Computed values

Q: What does rev-vdW-DF2 give for the reaction Ni(Cp)* → Ni* + (Cp)* on Al-terminated NiAl(100) (remark: a much lower path may exist; the saddle is mainly another motion than the bond's breaking)?
A: The transition-state Ni–C bond length for the bond being broken is 2.11 Å, the absolute value of the transition-state imaginary frequency, frozen slab is 38 cm-1, the net Bader charge of the adsorbate at the transition state is -2.17 e and the ΔE_ZPE‡ for the forward reaction is -0.07 eV.